Calculated properties

crystal; system; method; remark; ¹⁷O quadrupole coupling C_Q (eQV_zz/h) [MHz]; quadrupolar asymmetry parameter ηQ
amorphous InGaZnO4 of low density (4.75 g/cm³); O atom (bonded to 3 In at 2.04 to 2.13 Å) (the lower in coupling of 2 such), defect-free, quenched sample 4; DFT (r2SCAN); "such values missed their lab check; a learned potential made the glass; the sign means little, as η is near 1"; -3.35; 0.97